Calculated properties

- In-Ga-O in the amorphous phase (In:Ga at. ratio 2:1), In atom (bonded to 6 O; 3.51 Å from the defect) at an O vacancy (charge +2; the missing O was bonded to 2 In and 1 Ga; nearest metals In at 2.2 Å, In at 2.2 Å, Ga at 2.9 Å, In at 3.1 Å and Ga at 3.2 Å): HSE06 on r2SCAN geometries (remark: such values missed their lab check, which had only other elements; a learned potential made the glass) ¹¹⁵In nuclear quadrupole coupling constant (C_Q) 157 MHz
- one He atom on free-standing graphene with a divacancy rebuilt as three pentagons and three heptagons: RPBE-D3(0) on r2SCAN+rVV10 geometries (remark: r2SCAN+rVV10 missed its lab check on the few such cases measured; partly strain, at r2SCAN+rVV10's lattice constant) permeation transition-state energy relative to the gas phase 5.09 eV, activation energy for permeation from the physisorbed state 5.12 eV
- formation of Mo(CH₂CHCHCH₂)₂(C₂H₅)I from Mo(CH₂CHCHCH₂)₂ and CH₃CH₂I by gas-phase oxidative addition: r2SCAN-D4//ωB97X-D3(BJ) (remark: the same calculation in ωB97M-V missed its lab check on activation energies; backside and radical paths weren't searched) activation enthalpy at 298 K relative to the separated reactants on the triplet surface 16.1 kJ/mol
- reaction Mo(CH2CHCH2)Cp(CO)2* → Mo(CH2CHCH2)Cp(CO)* + CO* on Mo(111): rev-vdW-DF2 (remark: this method puts whole depositions too far uphill; an adsorbate's ring lies on the surface, and has nearly left its metal) energy change of the surface reaction, each species adsorbed on its own -0.49 eV
- SiGe (F-43m) with O on 6.25% of the Ge sites (1.5×10²¹ cm⁻³), ordered alloy, periodic array of neutral dopants, at the undoped r2SCAN lattice, site symmetry mm2, no spin-orbit coupling: r2SCAN (remark: not checked against measurements) calculated energy gap of the pure host crystal 0.774 eV
- hydroxylated bixbyite In2O3(111), with 3.4 bridging OH per nm², Si atom (in Cl5Si2; bonded to 2 Cl and Si, and to 2 O of the surface) of the adsorbed product of the step O-H* + Si2Cl6 → O-Si(SiCl3)Cl2* + HCl (SiCl3 = trichlorosilyl), coverage 0.56 per nm²: HSE06 ΔSCF on r2SCAN+rVV10 geometries (remark: not checked against measurements; the product may have lower forms) Si 2p3/2 binding energy shift relative to Si bonded to 3 Cl and Si in gas-phase Si₂Cl₆ -2.59 eV
- α-cristobalite SiO2(101) with 4.9 single silanols per nm², band of the bend of OH bonded to Si (mixed with the Si-O stretch of OH bonded to Si; the higher in wavenumber of 2 such; one mode per cell) at the reacting site after the step O-SiMe3* + ZrCl4 → O-ZrCl3* + SiMe3Cl (earlier: SiMe3(NMe2) binds at O-H and loses NMe2 as HNMe2), 1.6 nm² cell: rev-vdW-DF2 (remark: not checked against measurements; the product may have lower forms) integrated IR absorption intensity per cell, polarised along the surface normal 35 km/mol
- hexagonal La₂O₃, Y_La-V_O, charge -1, spin 1/2, on the O site with 6 La at a mean 2.73 Å, about C1 symmetry, nucleus: O with 1 Y at 2.29 Å and 3 La at 2.31 to 2.35 Å, 4.56 Å from the atom with the most spin: HSE06 (remark: this charge is never the stable one; the defect's images may have set the spin's place) isotropic hyperfine parameter a for ¹⁷O -2.43 MHz, ¹⁷O anisotropic hfi parameter (A∥ − a)/2 -3.54 MHz, ¹⁷O quadrupolar coupling constant CQ 0.90 MHz, asymmetry parameter η 0.89, ∫(ρ↑ − ρ↓) dV over the atom's Voronoi cell 0.064 electrons, atomic p spin population ρp (PAW sphere) 0.014 electrons
- monoclinic HfO₂ (P2₁/c), Ca_Hf-Cuᵢ, charge +2, spin 1/2, about C1 symmetry, nucleus: Hf with 7 O at 2.04 to 2.23 Å, 2.1 Å from the atom with the most spin: r2SCAN on HSE06 geometries ∫(ρ↑ − ρ↓) dV over the atom's Voronoi cell -0.007 electrons
- an extra Mo atom in amorphous sp²-bonded BN, mean over cells' lowest sites: r2SCAN+rVV10 on r2SCAN geometries (remark: not checked against measurements; the glass is a bond-switching model; the guest binds to a flaw of the glass in some cells; inside a band) ε(3+/2+) − Ev -1.15 eV
- wurtzite AlN (P63mc), Mg on Al's site next to Zr on Al's site, charge +1, spin 1/2, about Cs symmetry, nucleus: Mg with 4 N at 1.99 to 2.18 Å, part of the defect, 2.18 Å from the atom with the most spin: DD-PBE0 on HSE06 geometries CQ(²⁵Mg) 18.9 MHz, ∫(ρ↑ − ρ↓) dV over the atom's Voronoi cell 0.028 electrons
- a shorted capacitor of tetragonal (P4mm) PbZr0.5Ti0.5O3 (001) between TiC(001) electrodes, 17 cation planes thick, ending in PbO, ordered alloy, rock-salt TiC strained to fit the film, abrupt single-domain model: r2SCAN+rVV10 (remark: not checked against measurements; the electrode is strained by up to 7.7%; a band edge is near the Fermi level in r2SCAN+rVV10, so carriers may spill into the film) bulk-normalized out-of-plane polarization at the film's midplane 88 %
- clean InAs(110), reaction Te(C2H5)2(g) → TeC2H5* + C2H5* (dissociative adsorption; TeC2H5 goes to the In atom and C2H5 to the As atom) at two bonded surface atoms (bare In and bare As), 1.57 nm² cell: ωB97M-V//r2SCAN+rVV10 (remark: r2SCAN+rVV10 missed its lab check on barriers) Ea (relative to the adsorbed state) 2.29 eV, transition state energy with respect to the isolated reactants 0.91 eV, Ea,rev 2.53 eV
- amorphous In-Ga-Zn-O (In:Ga:Zn = 1:1:4), in the absence of defects: HSE06 on r2SCAN geometries (remark: such values missed their lab check; a learned potential made the glass) highest average absolute ⁶⁷Zn quadrupole coupling constant C_Q of 6 quenched models 22.9 MHz, 1σ configurational spread of the mean ⁶⁷Zn quadrupole coupling magnitude C_Q among 6 quenched configurations 1.6 MHz, gallium-71 mean absolute C_Q (average of 6 quenched samples) 15.1 MHz, mean size of the quadrupole coupling C_Q of ⁷¹Ga, lowest of 6 quenched samples 12.5 MHz, average magnitude of the ⁷¹Ga quadrupole coupling constant C_Q, maximum of 6 quenched samples 16.3 MHz, sample-to-sample 1σ of the mean ⁷¹Ga quadrupolar coupling strength C_Q, 6 quenched samples 1.4 MHz
- antiparallel bilayer of CdI2-type ZnBr2 on GaSe in AbbA CbA stacking, stacking written from the bottom layer up, anion sites capitalized, lattice mismatch fully accommodated by strain: optB86b-vdW (remark: not checked against measurements) dipole potential step (upper vacuum relative to lower vacuum) 84.3 mV, frequency of the shearing vibration between rigid layers 13.6 cm-1, interlayer breathing mode of rigid layers 26.0 cm-1
- La-doped polar orthorhombic HfO₂ (Pca2₁) with La on 12.5% of cation sites and charge-compensating vacancies on 3.12% of O sites, Hf₂₈La₄O₆₂ SQS (one configuration), (001) film strained biaxially by -2%, collective polarization reversal, anions crossing the cation planes, Pbcm-mediated: r2SCAN (remark: not checked against measurements; the polar phase is strongly distorted) activation barrier for ferroelectric switching 184.1 meV per formula unit, energy of the switched state relative to the initial state, with the dopant sites unchanged 73.0 meV per formula unit, Ps along c (ΔP/2) 77.9 μC/cm2
- 3C-SiC (F4̄3m), Co_Si center, 3C phase, -1 charge state, spin-2 state, near-D2d geometry: r2SCAN on HSE06 geometries total spin-up minus spin-down population of the C atoms 1.11 electrons, total spin-up minus spin-down population of the Co atoms 2.63 electrons, total spin-up minus spin-down population of the Si atoms 0.26 electrons
- a free-standing (10-10) film of 6 cation layers cut from wurtzite (P63mc) AlN, 3×2 cell, bare, doped with 1 In for Al per 92 Å² cell, dopants in the outermost cation layer: r2SCAN+rVV10 (remark: not checked against measurements) mean effective co-ordination number of indium 3.0, average bond length d_avg at the In site 2.073 Å, ⟨q_Bader⟩ of In 1.45 e, average change in host bond vectors far from the dopant sites 0.00 Å
- the reaction Ni(CO)4* → Ni(CO)3* + CO* on Ni-terminated δ-Ni2Si(100) (axes b < a < c) precovered with 4.8 I per nm², 1.05 nm² cell: optB88-vdW//rev-vdW-DF2 (remark: the same calculation in rev-vdW-DF2 missed its lab check on clean surfaces' barriers; the layer rearranges into a higher form than its reference, and a lower one may exist; it may split as it lands; the saddle has no imaginary mode on a rigid slab) activation energy (Ea) relative to the adsorbed reactant state 0.03 eV
- diffusion of the pair of substitutional Zn and a vacancy on Ni sites along the Σ5 (310)[001] symmetric tilt grain boundary in CsCl-type NiAl: PBEsol (remark: not checked against measurements) energy change on moving the defect from bulk NiAl to the boundary (negative if energetically favourable) -1.17 eV
- aqueous-phase rupture of the Si–O linkage by the OH⁻ ion in tin silicate modeled as the cluster Si(OH)₃-OSn(OH)₃, 3 added explicit waters, c(etchant) = 1 mol/L, along the associative path: ωB97M-V/SMD//B3LYP-D4 (remark: this method missed its lab check; the metal has fewer neighbors than in many solids, so may react far more easily than its film; the metal may hold too few waters; forms with a further bridge, which can be much lower, were left out) Gibbs free energy of activation ΔG‡ at 25 °C for the greatest climb from the reactants or any previously reached minimum 72.2 kJ/mol, log10 of the reaction rate per bond in 1/s from the Eyring equation at 25 °C with 1 M etchant 0.1
- β-Si₃N₄ (P6₃/m), Tc_Si center, charge -2, spin 1/2, about C1 symmetry, nucleus: Si with 4 N at 1.65 to 1.78 Å, 2.6 Å from the atom with the most spin: HSE06 (remark: the isotropic part lacks core polarization) Fermi-contact hyperfine coupling a for silicon-29 -5.93 MHz, A_dip(²⁹Si) (A∥ = A_iso + 2A_dip) -1.17 MHz
- a free-standing (110) film of 6 cation layers cut from rutile (P42/mnm) SnO2, 2×1 cell, bare, doped with 2 In for Sn and 1 O vacancy per 43 Å² cell, dopants in the outermost cation layer: r2SCAN+rVV10 (remark: not checked against measurements) mean effective co-ordination number of indium 5.0, average bond length d_avg at the In site 2.125 Å, ⟨q_Bader⟩ of In 1.94 e, nearest-neighbor In–In distance 3.67 Å, distance from the O vacancy to the nearest In atom 2.13 Å, average change in host bond vectors far from the dopant sites 0.01 Å
- a shorted capacitor of tetragonal (P42/nmc) HfO2 (100) between RuAl(110) electrodes, 8 cation planes thick, clamped to the polar phase's lattice, pseudocubic indices, fourfold axis in the plane along the polar phase's long axis, CsCl-type RuAl strained to fit the film, abrupt single-domain model: PBEsol with a finer k-mesh on r2SCAN+rVV10 geometries (remark: the same calculation in HSE06 missed its lab check; the film's middle turned polar) mean electron SBH of the two contacts 1.26 eV, ΦBp (mean of top and bottom interfaces) 3.09 eV
- CH₂CCHCCH/Ir(100): r2SCAN+rVV10//rev-vdW-DF2 (remark: the same calculation in rev-vdW-DF2 missed its lab check) chemisorption or physisorption energy (negative if bound) -6.42 eV, formation energy relative to CH₄(g) and H₂(g) 3.92 eV
- thermal ALD of TiSi2 on Si/Ti-terminated C54-TiSi2(131) (axes a < b < c) from Ti(N(CH3)2)3Cp, then Si2Cl6, then H2, doses: 10 Pa for 2 s then 100 Pa for 10 s then 100 Pa for 10 s, with 5 s purges: a mean-field microkinetic model on r2SCAN+rVV10//rev-vdW-DF2 (worse than guessing on published processes) (remark: this model missed its lab check; the precursor already loosens a ligand as it lands; the model has no sink for the precursor's carbon, so any that stays limits growth; saturation is unsure, as dense layers rebuild the surface; no growth of TiSi2, with solid TiN favoured; that may be false, as this functional puts deposition too far uphill) net Si growth per cycle at 200 °C 0.00 atoms/nm², net Ti growth per cycle at 200 °C 0.00 atoms/nm², net Si growth per cycle at 400 °C 0.00 atoms/nm², net Ti growth per cycle at 400 °C 0.0093 atoms/nm²
- amorphous Ga2O3, Ga atom (bonded to 5 O at 1.86 to 2.01 Å), defect-free, quenched sample 8: r2SCAN with semicore states (remark: such values missed their lab check; a learned potential made the glass) ⁷¹Ga C_Q 12.0 MHz
- amorphous In-Ga-Zn-O (In:Ga:Zn = 3:2:1), O atom (bonded to 1 In, 1 Ga and 1 Zn; 3.19 Å from the defect) at an O vacancy (charge 0; the missing O was bonded to 4 In; nearest metals In at 1.7 Å, In at 2.1 Å, In at 2.1 Å, In at 2.3 Å and Ga at 3.3 Å): LAK on r2SCAN geometries (remark: such values missed their lab check; a learned potential made the glass) ¹⁷O quadrupolar coupling constant C_Q 3.84 MHz
- lone V ad-atom directly on GaN(101̄0), with no layer in between: PBEsol (remark: the same calculation in r2SCAN+rVV10 missed its lab check on barriers; the adatom is metastable, as it's lower once it enters or rearranges the surface; assumes that the spin changes freely along the path; functionals disagree on its spin) lowest hopping diffusion barrier 0.883 eV, hopping diffusion barrier along the second easiest direction 2.546 eV
- monoclinic ZrO₂, Cl_O-La_Zr, charge +1, spin 1/2, on the O site with 3 Zr at a mean 2.09 Å, about C1 symmetry, nucleus: Zr with 6 O at 2.04 to 2.23 Å and 1 Cl at 2.60 Å, 4.94 Å from the atom with the most spin: DD-PBE0 on HSE06 geometries (remark: this charge is never the stable one; the isotropic part is numerically unsure by about 3 MHz; the isotropic part lacks core polarization) ⁹¹Zr isotropic hyperfine coupling constant -8.84 MHz
- amorphous InGaZnO₄ with a low mass density of 5.53 g cm⁻³, O atom (bonded to 1 In and 2 Ga; 3.87 Å from the defect) at an O vacancy holding one H (charge -1; as H on metal; the missing O was bonded to 3 In and 1 Zn; nearest metals Zn at 2.1 Å, In at 2.3 Å, In at 2.5 Å, In at 2.5 Å and In at 2.8 Å): HSE06 on r2SCAN geometries (remark: such values missed their lab check; a learned potential made the glass; it may ionize in a larger cell; metals trap two of the electrons, and in HSE06 such forms are almost never as stable as charge +1) ¹⁷O quadrupolar coupling constant C_Q 5.79 MHz
- CH₃F adsorbed on the Al/Cu-terminated (001) surface of η2-CuAl, indexed with b < c < a: optB88-vdW//rev-vdW-DF2 (remark: the same calculation in rev-vdW-DF2 missed its lab check on binding energies) harmonic-oscillator adsorption free energy at 10 Pa, 200 °C 0.64 eV, harmonic-oscillator adsorption free energy at 10 Pa, 300 °C 0.85 eV, harmonic-oscillator adsorption free energy at 10 Pa, 400 °C 1.06 eV